Relaxed structures from a DFT study of Hf on Ga's site near the interface of amorphous Al2O3 on amorphous InGa3Zn2O8

They can include metastable forms and reference structures, such as a clean host or a free molecule. Learned potentials proposed many of the starting structures, and made any amorphous part.

A periodic cell (Al104Ga59HfIn20O316Zn40, charge +1), relaxed in HSE06:
540
Lattice="11 11 0 -11 11 0 0 0 25.3497" pbc="T T T"
Ga -2.634 3.933 0.221
O -3.138 9.364 0.22
O 7.864 9.368 0.217
Ga -2.636 14.943 0.222
O 0.274 9.902 0.278
O 0.268 20.898 0.267
In 2.526 3.899 0.405
In 2.528 14.901 0.405
O -5.396 7.194 0.7
O 5.6 7.193 0.69
Zn -3.469 11.305 0.702
Zn 7.532 11.311 0.701
Zn -7.425 11.684 0.667
Zn 3.59 11.686 0.678
Ga -1.422 9.084 0.922
Ga -5.462 16.242 0.949
Ga 5.537 16.242 0.945
Ga -1.422 20.085 0.92
Ga 3.439 7.334 0.985
Ga 3.436 18.338 0.977
O -2.058 5.486 1.143
O 3.682 5.465 1.12
O -2.057 16.495 1.143
O 3.681 16.47 1.12
In -0.028 6.188 1.233
O 1.51 7.714 1.177
O -5.21 14.189 1.198
O 5.788 14.191 1.198
In -0.026 17.193 1.23
O 1.508 18.718 1.167
O -2.02 2.855 1.596
O -2.024 13.862 1.596
O 0.336 0.988 1.727
Zn -0.07 2.877 1.652
O -7.724 10.123 1.739
O 3.28 10.124 1.745
O 0.339 11.998 1.736
O -8.035 13.305 1.669
O 2.969 13.31 1.675
Zn -0.075 13.884 1.658
Zn -9.568 9.697 1.877
Zn 1.438 9.69 1.885
O -2.024 10.541 2.14
O 8.973 10.542 2.141
O -4.717 11.361 2.199
O 6.277 11.361 2.195
O 0.738 4.481 2.336
O -1.132 7.797 2.318
O 0.736 15.488 2.34
O -1.127 18.802 2.32
Ga -4.954 13.104 2.617
Ga 6.042 13.105 2.617
O -7.074 7.822 2.747
O -5.015 5.522 2.78
Zn -2.704 6.416 2.763
O 3.928 7.818 2.754
O -5.015 16.524 2.783
Zn -2.7 17.424 2.762
O -3.758 8.006 3.096
O 7.241 8.009 3.092
Ga -0.715 11.387 3.128
Ga 10.283 11.389 3.126
Zn -2.317 3.676 3.272
Ga -5.392 7.297 3.315
Ga 5.609 7.299 3.325
Zn -2.321 14.682 3.272
Ga -7.153 9.886 3.449
Ga 3.848 9.888 3.455
In -3.715 10.01 3.472
In 7.283 10.014 3.47
Ga -8.172 13.028 3.454
Ga 2.823 13.029 3.457
O 0.37 9.843 3.585
O 0.372 20.848 3.584
O 0.941 6.735 3.881
Ga -0.298 8.085 3.95
O -3.724 13.459 3.948
O 7.277 13.455 3.941
O -6.347 13.558 3.855
O 4.649 13.554 3.86
Zn -6.23 15.593 3.909
Zn 4.772 15.59 3.906
O 0.945 17.741 3.892
Ga -0.292 19.093 3.953
Ga 1.254 4.827 4.07
O -8.127 11.367 4.134
O 2.868 11.367 4.139
Ga 1.256 15.832 4.074
O -0.998 1.836 4.281
O -2.311 5.243 4.301
Zn 2.791 7.144 4.292
O -0.996 12.835 4.281
O -2.307 16.248 4.298
Zn 2.801 18.144 4.289
O -5.585 9.756 4.383
O 5.415 9.755 4.387
O 1.759 2.965 4.57
O 1.753 13.964 4.576
O 3.096 5.22 4.667
O 3.097 16.217 4.666
O -8.049 8.924 5.01
O 2.95 8.923 5.011
O -2.386 10.678 4.954
O 8.611 10.68 4.954
O -5.871 7.219 5.143
Zn -9.403 10.347 5.106
Zn 1.593 10.344 5.105
O 5.139 7.22 5.151
Ga -2.693 12.523 5.209
Ga 8.302 12.524 5.209
O -0.984 8.026 5.618
Ga -5.515 13.469 5.556
Ga 5.474 13.468 5.563
O -5.095 15.276 5.626
O 5.897 15.273 5.622
O -0.964 19.04 5.63
O 0.516 4.705 5.811
O 0.523 15.708 5.819
Zn -0.297 2.913 5.856
Zn -0.289 13.913 5.854
Ga 4.602 8.847 5.959
Ga -6.395 8.851 5.956
O -4.355 12.171 6.122
O 6.636 12.172 6.12
In -3.197 4.98 6.199
In -3.189 15.984 6.194
Zn 4.812 5.874 6.431
Zn 4.799 16.875 6.425
O -2.249 2.862 6.497
In 2.442 3.884 6.505
O -2.237 13.859 6.5
In 2.443 14.879 6.509
Zn -0.269 6.344 6.566
Zn -0.241 17.358 6.57
In -1.893 9.571 6.699
In 9.113 9.584 6.704
O 0.585 10.309 6.697
O -6.952 13.458 6.728
O 4.044 13.453 6.743
O 0.602 21.313 6.704
O -6.465 10.441 6.979
O 4.526 10.434 6.981
O -3.911 9.18 7.228
O 7.094 9.195 7.234
O 0.967 2.493 7.442
O 1.324 7.076 7.43
Ga -4.699 10.82 7.37
Ga 6.29 10.828 7.367
O -1.812 16.751 7.447
O -1.821 5.724 7.468
O 0.971 13.49 7.453
O 1.326 18.074 7.495
O 3.623 5.103 7.743
O -4.697 6.009 7.666
O 3.62 16.095 7.745
O -4.676 17.024 7.667
O -6.777 8.044 7.774
O 4.221 8.036 7.78
Ga 0.857 8.761 7.765
Zn -9.476 11.626 7.753
Zn 1.507 11.616 7.753
Ga 0.869 19.771 7.784
O -2.126 11.253 8.097
O 8.885 11.28 8.084
O -0.887 8.812 8.442
Ga -6.552 12.928 8.432
Ga 4.432 12.926 8.453
In -2.953 13.203 8.477
In 8.039 13.22 8.478
O -0.879 19.86 8.464
Zn 2.837 6.701 8.672
Ga -7.128 9.78 8.656
Ga 3.856 9.775 8.655
O -4.873 12.168 8.694
O 6.118 12.168 8.7
Zn 2.863 17.701 8.727
In -4.827 7.828 8.771
In 6.185 7.846 8.77
O -8.944 9.517 8.924
O 2.038 9.503 8.916
O -7.84 11.741 8.876
O 3.143 11.73 8.878
Ga -5.52 15.837 8.948
Ga 5.431 15.834 8.948
O -3.893 3.982 9.072
O -3.846 14.991 9.053
Ga 0.375 2.749 9.207
Zn -2.239 5.116 9.228
Ga 0.393 13.744 9.222
Zn -2.148 16.072 9.181
O -1.346 3.217 9.541
O -1.331 14.211 9.535
O -5.516 9.707 9.624
O 5.46 9.708 9.628
O -6.495 14.31 9.634
O 0.286 0.897 9.702
O 0.265 11.882 9.708
O 4.472 14.298 9.664
Ga -1.401 10.963 9.805
Ga 9.629 10.97 9.777
O 1.606 3.955 9.863
Ga -1.512 7.9 9.89
O 1.585 14.97 9.896
Ga -1.475 18.954 9.934
O -6.169 6.297 9.974
O 4.948 6.295 10
O -3.232 7.32 9.97
O -3.228 18.5 10.037
O -0.979 6.224 10.401
Zn -9.054 11.034 10.357
Zn 1.925 11.036 10.355
O -0.997 17.239 10.371
O 2.062 6.889 10.584
Zn 6.293 11.244 10.554
Zn -4.702 11.252 10.561
O -2.777 12.031 10.571
O 8.23 11.999 10.573
O 2.043 17.928 10.667
Ga 3.103 3.353 10.816
Ga 3.071 14.359 10.85
O -1.201 9.47 10.958
O -1.069 20.526 10.973
In 0.702 5.378 11.185
In 0.681 16.426 11.242
O 2.97 9.792 11.347
O -7.993 9.799 11.351
O 2.455 12.744 11.531
O -8.529 12.758 11.51
Zn -3.076 17.307 11.62
In -1.841 2.573 11.687
Zn -3.108 6.29 11.735
In -1.837 13.618 11.68
Ga 4.544 6.321 11.784
Ga 2.208 8.242 11.84
Ga 4.483 17.334 11.788
Ga 2.253 19.273 11.935
O 3.633 4.644 12.041
O -0.01 3.497 12.081
O -5.653 12.048 12.072
O 5.359 11.954 12.121
O -0.053 14.606 12.106
O -2.836 15.469 12.126
O 3.582 15.654 12.07
O -2.79 4.421 12.156
O -4.877 6.856 12.427
O 6.168 6.923 12.473
Zn -7.299 11.173 12.518
Zn 3.668 11.151 12.529
O -0.679 1 12.828
Ga 1.085 1.555 12.778
Ga -1.126 9.079 12.797
O -0.689 12.084 12.798
Ga 1.091 12.531 12.819
Ga -0.937 20.233 12.824
O 3.532 7.435 12.92
O -2.196 18.844 12.875
O -7.445 7.453 12.991
O -2.477 7.826 12.955
O 0.649 8.296 12.961
O 0.739 19.393 13.101
O 0.688 5.616 13.283
O 0.572 16.71 13.35
Ga -4.787 12.881 13.418
Ga -4.24 8.212 13.537
O -8.999 11.085 13.506
O 1.981 11.052 13.543
Ga 6.214 12.826 13.455
O -2.95 13.122 13.604
O 8.062 13.073 13.648
O 6.021 14.636 13.705
O -4.993 14.69 13.74
Al 0.156 4.045 13.84
Al -3.155 4.076 13.846
Hf 7.062 8.148 13.796
O -4.417 10.005 13.771
Zn -6.913 15.082 13.788
Al -3.177 15.136 13.818
Zn 4.149 15.121 13.798
O 6.636 10.038 13.909
Al 0.129 15.095 13.88
O 1.365 13.819 14.039
O 1.386 2.791 14.052
Al 0.727 7.043 14.249
O -1.27 10.024 14.367
Al 0.677 18.102 14.366
O 9.69 10.019 14.463
Ga -1.549 11.947 14.545
O -1.447 4.017 14.606
Ga 9.463 11.95 14.603
O -1.508 15.068 14.625
Al 3.73 7.472 14.732
O -3.521 16.739 14.736
O -3.48 5.589 14.812
Al -7.234 7.496 14.835
O 4.181 5.67 15.018
O 4.224 16.702 15.035
O -5.189 7.604 15.107
O 3.348 9.239 15.127
O -7.577 9.305 15.091
Al -8.932 10.482 15.127
O -5.454 12.345 15.113
O 5.625 7.562 15.168
Al 2.014 10.466 15.18
O 5.546 12.372 15.177
O 2.112 6.811 15.264
O -0.65 7.273 15.282
Al -4.495 10.819 15.298
O 2.11 17.813 15.287
Al 6.498 10.879 15.446
O 3.328 3.411 15.536
O 3.321 14.433 15.529
O -0.695 18.319 15.467
Al -5.099 5.793 15.642
Al -2.2 6.485 15.738
Al -5.154 16.741 15.657
Al 1.521 2.508 15.828
Al -1.023 8.992 15.834
O -0.451 12.919 15.84
Al 1.501 13.523 15.815
Al -2.251 17.48 15.823
O -0.417 1.91 15.888
O 0.863 4.295 15.892
Al 2.546 5.129 15.878
O 8.065 8.2 15.863
O -2.902 11.356 15.89
O 0.841 15.306 15.867
Al 2.555 16.135 15.862
O 8.116 11.364 15.977
Al -1.021 20.053 15.998
O 0.732 20.669 16.009
O -2.67 8.223 16.093
O 0.66 9.668 16.062
O -8.653 11.951 16.055
O 2.311 11.962 16.055
Al -6.167 13.667 16.17
Al 4.822 13.715 16.208
Al -1.118 3.576 16.393
Al -1.173 14.538 16.389
O -5.204 9.793 16.516
O -5.132 15.105 16.49
O 5.862 15.137 16.512
O 5.71 9.799 16.553
Al -4.34 8.216 16.746
Al -6.869 9.353 16.735
Al 6.409 8.147 16.831
Al 4.05 9.336 16.765
O -1.928 5.191 16.942
O -2.823 2.887 16.965
O -6.909 7.641 17.004
O -2.857 13.838 16.982
O -1.995 16.144 16.95
O -4.225 6.38 17.179
O 4.238 7.673 17.212
O -4.25 17.339 17.184
Al -3.603 4.436 17.37
Al -3.638 15.37 17.418
Al -2.946 12.168 17.475
Al 8.06 12.24 17.518
O 2.672 5.315 17.619
O -8.024 10.196 17.64
O 2.903 10.203 17.637
O 2.645 16.307 17.607
O -6.584 12.934 17.671
O 4.375 12.951 17.689
Al 1.237 20.642 17.732
O 1.651 2.572 17.777
Al 1.158 9.619 17.809
O 1.616 13.582 17.769
Al -8.212 12.028 17.915
Al 2.746 12.028 17.928
O -0.805 20.14 17.995
Al 2.922 17.982 18.139
O -0.565 3.483 18.202
Al 2.969 6.973 18.209
O 1.511 7.95 18.231
O -0.675 9.116 18.223
O -0.608 14.466 18.195
O 1.452 18.976 18.212
O -4.368 11.593 18.341
O 6.62 11.619 18.327
Al 1.282 15.338 18.343
Al 1.292 4.346 18.359
Al 0.036 1.817 18.532
O -4.053 8.534 18.473
O 6.936 8.517 18.477
O -1.539 11.809 18.48
O 9.467 11.851 18.503
O 0.226 5.74 18.609
O -10.016 11.206 18.563
O 0.985 11.237 18.6
Al 0.01 12.813 18.556
O 0.203 16.724 18.567
Al -3.648 6.834 18.947
Al -0.16 18.425 18.933
Al -1.43 5.072 18.969
Al -0.144 7.445 18.984
Al -1.443 16.049 18.957
Al -3.66 17.817 18.961
O -1.912 17.866 19.036
O -3.39 4.787 19.091
O -1.904 6.866 19.101
O -3.401 15.781 19.115
Al -5.761 12.538 19.221
Al 5.216 12.55 19.228
Al 9.551 10.265 19.315
Al -4.524 10.046 19.411
Al 6.462 10.06 19.407
Al -1.437 10.262 19.382
O -6.189 9.353 19.633
O 4.804 9.358 19.653
O -7.507 11.929 19.665
O 3.481 11.922 19.68
O 3.548 6.788 19.837
O 3.532 17.809 19.764
O 1.98 4.251 20.086
O -4.959 6.437 20.081
O 6.045 6.431 20.106
O -4.941 13.901 20.138
O 6.049 13.914 20.133
O 1.968 15.259 20.069
O 0.589 1.893 20.239
O -2.937 10.093 20.238
O 8.067 10.09 20.206
O 0.565 12.921 20.261
Al -9.912 11.142 20.459
Al 1.079 11.172 20.495
Al 6.231 15.701 20.525
Al -6.003 7.835 20.622
Al 4.996 7.836 20.648
O -8.799 9.737 20.579
O 2.169 9.742 20.593
O -5.195 11.454 20.631
O 5.822 11.467 20.623
Al -4.781 15.689 20.557
O 0.276 18.492 20.649
O -1.117 4.7 20.688
O 0.291 7.488 20.701
Al -7.123 10.464 20.672
Al 3.847 10.451 20.687
O -1.129 15.713 20.677
O -0.453 21.3 20.735
O -0.473 10.369 20.812
Al 3.029 16.506 20.817
Al 3.029 5.486 20.87
Al 1.399 3.027 21.25
Al 1.399 14.05 21.255
O 4.457 4.577 21.409
O 4.452 15.607 21.385
Al -4.33 12.803 21.491
Al 6.665 12.823 21.483
Al 0.131 16.834 21.535
Al 1.819 19.15 21.52
Al 0.143 5.822 21.555
Al 1.815 8.155 21.551
O -4.651 8.604 21.568
O 6.357 8.61 21.568
O -7.315 8.201 21.871
O 3.681 8.246 21.89
Al -3.294 9.576 21.897
Al 7.707 9.593 21.877
O 1.885 17.262 21.919
O -3.731 4.886 22.029
O 1.896 6.254 21.968
O -2.659 13.353 21.979
O 8.339 13.356 21.97
O -3.73 15.879 22.044
Al -2.048 4.22 22.147
Al -2.042 15.224 22.151
O -9.908 11.393 22.253
O 1.109 11.421 22.286
O -8.231 13.432 22.256
O 2.773 13.467 22.26
O 0.516 3.984 22.398
O 0.498 15.002 22.395
O -7 10.926 22.478
O 4.006 10.95 22.479
Al -0.28 10.194 22.611
Al -0.285 21.174 22.569
O -1.81 9.062 22.725
Al -6.781 14.358 22.668
Al 4.224 14.399 22.66
O -1.811 20.065 22.7
O -1.131 6.03 22.778
O -3.803 11.109 22.843
O 7.2 11.113 22.838
O -5.291 13.431 22.849
O 5.709 13.458 22.843
O -1.139 17.047 22.758
O 0.905 8.842 23.046
Al -8.441 11.805 23.033
O 0.9 19.824 23.02
Al 2.578 11.84 23.051
Al -4.348 5.776 23.44
O -5.916 6.403 23.416
O 5.084 6.421 23.388
Al -4.353 16.782 23.444
Al -1.67 7.477 23.547
Al -6.708 7.922 23.474
Al 4.29 7.936 23.486
Al -5.537 10.819 23.515
Al 5.468 10.827 23.512
Al -2.471 12.369 23.467
Al 8.531 12.375 23.46
Al -1.676 18.486 23.539
O -1.679 3.763 23.938
O -0.97 11.487 23.879
O 10.03 11.48 23.854
O -1.677 14.782 23.944
O -3.344 7.12 24.026
O -3.346 18.126 24.025
Al 0.086 3.967 24.067
O -5.53 9.152 24.12
O 5.47 9.163 24.125
Al 0.088 14.974 24.07
O -6.89 14.475 24.421
O 4.112 14.491 24.418
O 2.964 8.036 24.64
O 2.962 19.034 24.627
O -8.858 11.544 24.684
O 2.155 11.563 24.7
O -4.304 4.593 24.826
Al 1.128 8.398 24.784
Al -5.235 13.584 24.775
Al 5.767 13.598 24.768
O -4.309 15.601 24.83
Al 1.126 19.395 24.768
O -5.829 11.857 24.907
O 5.172 11.87 24.9
O -3.42 12.91 24.867
O 7.582 12.911 24.864
O 0.966 5.148 25.012
O -0.657 7.709 24.987
O 0.97 16.157 25.009
O -0.661 18.71 24.978
O 0.561 2.592 25.063
Al -4.349 8.198 25.05
Al 6.65 8.204 25.05
O 0.564 13.602 25.068
Al 0.434 0.751 25.21
Al 0.445 11.76 25.225
